- monoclinic SrMnNiGe<sub>2</sub> (C2): r²SCAN magnetic moment per atom 0.78 μ_B/atom
- tetragonal MoZrTi<sub>2</sub>O<sub>8</sub> (P422), external pressure of 4.5 GPa: GGA-PBEsol magnetic moment per atom 0.17 μ_B/atom
- CuCl<sub>2</sub>, 2D slab: GGA-PBEsol magnetic moment per atom 0.32 μ_B/atom
- rhombohedral MnO (R-3m), (0001) plane strained biaxially by -3.6%: GGA-PBEsol magnetic moment per atom 0.00 μ_B/atom
- tetragonal Ti<sub>2</sub>Ag<sub>3</sub> (I4/mmm): r²SCAN magnetic moment per atom 0.45 μ_B/atom
- monoclinic CoGeF<sub>4</sub> (C2/c): PBE0 magnetic moment per atom 0.50 μ_B/atom
- TaNbV2O6 (R3), spins ferromagnetic: GGA-PBEsol magnetic moment per atom 0.37 μ_B/atom
- tetragonal Fe<sub>7</sub>Ge (I4/mmm): r²SCAN magnetic moment per atom 2.25 μ_B/atom
- hexagonal PuF<sub>3</sub> (P6<sub>3</sub>/mmc): PBEsol+U magnetic moment per atom 1.25 μ_B/atom
- tetragonal Fe<sub>4</sub>IrGa<sub>5</sub> (P4/mmm): LDA magnetic moment per atom 0.20 μ_B/atom
- V2Ni3 (Cmcm): GGA-PBEsol magnetic moment per atom 0.24 μ_B/atom
- orthorhombic NiNO<sub>2</sub>F<sub>6</sub> (Cmmm), at the lattice parameters of PtNO<sub>2</sub>F<sub>6</sub>: rev-vdW-DF2 magnetic moment per atom 0.10 μ_B/atom
- cubic CrMn<sub>2</sub>Pd (Fm-3m): LDA (remark: doubtful) magnetic moment per atom 1.06 μ_B/atom
- Co6N (P-31m), spins alternating (0001) planes: vdW-DF-C09 magnetic moment per atom 0.00 μ_B/atom
- PtCo3Ni (R3m), +1.5% uniaxial strain along [010]: r²SCAN magnetic moment per atom 1.31 μ_B/atom
- tetragonal CrPt<sub>6</sub>Tl (P4/mmm): revTPSS magnetic moment per atom 0.31 μ_B/atom
- orthorhombic Fe<sub>7</sub>Co (Pmmm): GGA-PBEsol magnetic moment per atom 2.20 μ_B/atom
- orthorhombic Co<sub>5</sub>Pd<sub>2</sub> (Immm), moments aligned ferromagnetically: GAM magnetic moment per atom 1.38 μ_B/atom
- monoclinic Fe<sub>3</sub>Pt (P2/m): MVS magnetic moment per atom 2.30 μ_B/atom [observed: Fe3Pt (Cu3Au (L1_2) type, ordered, Pm-3m): saturation moment per atom 2.2 μB (extrapolated to 0 K, magnetization)]
- tetragonal SmNiRuGe<sub>2</sub> (I-4m2): MVS magnetic moment per atom 1.16 μ_B/atom
- monoclinic AuCrTe<sub>2</sub> (Cm), at the lattice parameters of AgCrTe<sub>2</sub>: HSE06 magnetic moment per atom 0.00 μ_B/atom
- ErTl3 (Pm-3m): r²SCAN magnetic moment per atom 0.00 μ_B/atom
- tetragonal FePd<sub>2</sub>Rh (I-4m2): GGA-PBEsol magnetic moment per atom 0.94 μ_B/atom
- tetragonal Al<sub>4</sub>MnPd<sub>5</sub> (P4/mmm): r²SCAN (remark: not the ground state) magnetic moment per atom 0.45 μ_B/atom